* In4P6S18(10-1) (No. 14), outermost layer S (out of In2P2S6), subsurface PS3 (out of InP2S6), InPS3 (out of InP2S6), In2P2S5 (out of In2P2S6) and InP2S6, from the bulk band edges: r2SCAN+rVV10 CBM depth below vacuum 4.68 eV
* C12H8FeN10 (C2/m), (20-1) surface, ending in H over H (out of NH), C, C (out of CH), H, half a plane of C, C, H (out of CH), N, N, N (out of NH), 2 C, 2 N and Fe, from the bulk band edges: HSE CBM depth below vacuum 1.07 eV
* ZnMnSi2O6 (C2/c), (110) surface, ending in O over Mn, from the bulk band edges: HSE CBM depth below vacuum 3.09 eV
* thortveitite-type Mg2As2O7 (C2/m), (110) surface, ending in 2 O over Mg, from the bulk band edges: HSE CBM depth below vacuum 3.41 eV